Simulation summary

a near-interface Ge dangling bond with three Ge back-bonds at HfO2/Ge(001) (0.4 Å below the upper HfO2/Ge(001) interface (interface 1), in the Ge) was studied in hybrid DFT (HSE06) (remark: one site in one model; one charge is only metastable; a nearby site is lower; a lower state of another sort isn't counted; this method failed its lab check on Si and SiC), where its transition level above valence band of Ge (+1/0) equals -0.27 eV.

Within hybrid DFT (HSE06), interstitial H near the interface of GeO2 on Ge(001) (3.7 Å into the amorphous GeO2 from interface 1, bonded to 1 O at charge +1, bonded to 1 O at charge -1) (remark: one site in one model; the H stays a proton, with its electrons on the stack's own atoms; this method missed its lab check) is found to have a transition level above valence band of Ge (+1/0) of 0.61 eV, a transition level below conduction band of Ge (+1/0) of 0.06 eV, a transition level above valence band of amorphous GeO2 (+1/0) of 4.05 eV and a transition level below conduction band of amorphous GeO2 (+1/0) of 1.14 eV.

an O vacancy near the interface of Al2O3 on Ge(001) (1.4 Å into the amorphous Al2O3 from interface 1, the upper (001) face of Ge against Al2O3, at a site bonded to 1 Al + 1 Ge) was studied in TASK (remark: one site in one model; one charge is only metastable; includes a wider rearrangement of the stack; not converged with the cell's size; a lower structure may be missing; the same calculation in HSE06 missed its lab check), where its transition level above valence band of Ge (+2/0) equals -0.41 eV.